At the r2SCAN+rVV10 level, an Ag interstitial in MgSn₂Se₅ [P2/c] (remark: in a cell of 32 atoms) shows a lattice volume expansion due to a single silver interstitial of 6.8 Å³.
According to r2SCAN+rVV10, an Ag interstitial in Cd₉Te₇Se₂ [P4̄m2] has a lattice volume expansion due to a single silver interstitial of 35.8 Å³ and an Ag-induced change in net cell magnetic moment (one atom added) of 0.00 Bohr magnetons.
According to r2SCAN+rVV10, interstitial Ag in TlHgInTe4 [I-4] has a lattice volume expansion due to a single silver interstitial of 30.0 Å³ and an Ag-induced change in net cell magnetic moment (one atom added) of 0.00 Bohr magnetons.
At the r2SCAN+rVV10 level, an Ag interstitial in Mg₄In₄SnTe₁₂ [C2] shows a lattice volume expansion due to a single silver interstitial of 13.0 Å³ and an Ag-induced change in net cell magnetic moment (one atom added) of 0.00 Bohr magnetons.
At the r2SCAN+rVV10 level, an Ag interstitial in Tl₂CdTe₄ [I4̄] shows a lattice volume expansion due to a single silver interstitial of 29.8 Å³ and an Ag-induced change in net cell magnetic moment (one atom added) of 0.00 Bohr magnetons.
According to r2SCAN+rVV10, an Ag interstitial in HgCd₃₅Te₂₈Se₈ [P4̄m2] has a lattice volume expansion due to a single silver interstitial of 28.0 Å³ and an Ag-induced change in net cell magnetic moment (one atom added) of 0.00 Bohr magnetons.
According to r2SCAN+rVV10, an Ag interstitial in PbZn₆In₈Se₂₀ [I4̄] has a lattice volume expansion due to a single silver interstitial of 34.7 Å³ and an Ag-induced change in net cell magnetic moment (one atom added) of 0.98 Bohr magnetons.